Within r²SCAN, the (11-26) surface of AsTe3 in R-3m is found to have an adsorption energy of whole NH3 in r2SCAN of -0.23 eV.
Ag3GeO4 in P-43n was studied in r²SCAN, where its shear modulus equals 22 GPa and its Young's modulus equals 61 GPa.
Within r2SCAN+rVV10, ordered Sn0.25Ge0.5Si0.25 in I-42d is found to have a shear modulus of 49 GPa and a Young's modulus of 119 GPa.
Ti3V3N in Fd-3m was studied in r²SCAN, where its shear modulus equals 62 GPa and its Young's modulus equals 167 GPa.
Within r2SCAN+rVV10, CuAlGeS4 in I-4 is found to have a bulk modulus of 54 GPa.
Within r²SCAN, the (112) surface of SrMgPd in Pnma is found to have a work function of 3.06 eV.
As on Si's site in SiN2 in Pa-3 was studied in the study of a defect (r2SCAN, against HSE06's band edges), where its defect's formation energy in mid-gap, under the growth that favours it equals 2.66 eV.
Within r2SCAN+rVV10, AgNb2Se4 in P3m1 is found to have a formation energy of -0.83 eV per atom.
Within r²SCAN, the (100) face of HoPd5Si in P4/mmm is found to have a surface energy of 1.80 J/m².
Ag2In2TeS3 in C2 was studied in r2SCAN+rVV10, where its shear modulus equals 13 GPa and its Young's modulus equals 37 GPa.
Pr7GaNb8O32 in C2 was studied in HSE06 (remark: 4f levels left out), where its calculated band gap equals 4.90 eV.
Within r²SCAN, a F interstitial defect in Al4Si in I4/m is found to have a binding energy of one added F atom of 2.34 eV, a volume that one added F atom takes up of 15.1 Å³ and a change of the cell's net moment with one F atom added of 0.00 μB.
The (101) surface of Zn2SiO4 in I-42d was studied in r²SCAN, where its surface energy equals 1.15 J/m².
A neutral In monovacancy in BiInTe in Pnma was studied in r2SCAN+rVV10, where its change of the net moment by a vacancy equals 0.00 μB.
SrNi5As3 in Cmcm was studied in r²SCAN, where its formation energy equals -0.55 eV per atom.
Within HSE06, monazite-type ThSiO4 is found to have a calculated band gap of 6.96 eV.